Task: estimate the LDA result for S2Se4Sn3 (space group P-3m1) (P-3m1-ordered, unlike-pair fraction 17%) (remark: doubtful: it includes the strain energy of another functional's geometry).
Answer: energy difference ΔE with respect to the P3m1 ordered configuration -2.036 meV/atom

Task: estimate the PET-MAD-S 1.6+D3(BJ) (machine-learned potential) result for MoSSe (space group P-6m2).
Answer: energy difference ΔE with respect to the P3m1 ordered configuration -0.413 meV/atom

Q: What does PBE+D3(BJ) give for Hf5S6Se4 (space group P-3m1) (P-3m1-ordered, unlike-pair fraction 40%)?
A: The energy difference ΔE with respect to the P3m1 ordered configuration is -2.098 meV/atom.

Task: estimate the PBE result for HfN3TiV (space group P-3m1) (P-3m1-ordered, unlike-pair fraction 33%) (remark: doubtful: it includes the strain energy of another functional's geometry).
Answer: energy difference ΔE with respect to the P3m1 ordered configuration 1.139 meV/atom